DFT results

Q: What does PET-OMAD-S (machine-learned potential) give for a neutral hafnium-on-niobium antisite in tetragonal Hf2Nb2CN3 (P4/mmm) (32 atoms per supercell, pure elements as reference)?
A: The formation energy is -1.45 eV.

Task: estimate the r²SCAN result for monoclinic ScZr5N6(010) surface (C2/m) (slab thickness = 14.5 Å) (remark: doubtful).
Answer: D(E) averaged from about 0.2 eV below to about 0.2 eV above EF 0.337 states/eV per atom

Task: estimate the GGA-PBEsol result for monoclinic Hg4SeS3 (Cm).
Answer: atomic volume 26.2 Å³ per atom

Task: estimate the r²SCAN result for tetragonal Mg2YAu2 (I4/mmm).
Answer: a-axis length 4.093 Å and c-axis lattice parameter 12.72 Å

Task: estimate the GGA-PBEsol result for lead-site antimony (site 4 of 4) in monoclinic MgPb4S2Se3 (Cm) (site fraction 1/12).
Answer: substitution energy 1.24 eV

Q: What does OFR2 give for a neutral vacant bismuth site (site 1 of 2) in orthorhombic Sc5SbBi4 (Immm) (30 atoms per supercell)?
A: The D(E) averaged from about 0.4 eV below to about 0.4 eV above EF is 0.312 states/eV per atom.

Q: What does MACE-MPA-0 (machine-learned potential) give for monoclinic V4Fe3CoPt2Ni6 (C2)?
A: The transverse wave speed cT in a polycrystalline solid is 3.023 km/s and the elastic Debye temperature θD is 436.4 K.

Q: What does SCAN+rVV10 give for orthorhombic ZrGe2Si3N8 (Imm2)?
A: The calculated width of the largest electronic gap close to EF is 2.390 eV and the calculated energy gap between occupied and unoccupied states is 2.390 eV.